Simulation summary

tetragonal Ba2RuNbO6 [P4/mmm, no. 123], at p = 1.5 GPa by SCAN => net magnetic moment μ 0.0 μB per atom
tetragonal Fe7Co4Ni3 [P4/mmm, no. 123], ε_[001] = -2.25%, uniaxial by DFT (PBEsol) => net magnetic moment μ 2.0 μB per atom
cubic Ba2MgOsO6 [Fm-3m, no. 225], at p = 3 GPa by DFT-LDA => net magnetic moment μ 0.0 μB per atom
tetragonal Fe2PCl [P4mm, no. 99], fixed Mn2PCl cell by DFT (PBE) => net magnetic moment μ 0.0 μB per atom
Na2IrO3 [C2/m], -4.5% biaxial strain in the (001) plane, other dimensions held by DFT (PBE) => net magnetic moment μ 0.2 μB per atom
tetragonal Ag2CoV2O7 [P-42_1m, no. 113] by PBE+U => net magnetic moment μ 0.2 μB per atom
CuGaSn2O6 [Pmm2], on the lattice of CuInSn2O6 by r2SCAN meta-GGA => net magnetic moment μ 0.0 μB per atom
trigonal TiCoAl2 [P3m1, no. 156] by PW91 => net magnetic moment μ 0.1 μB per atom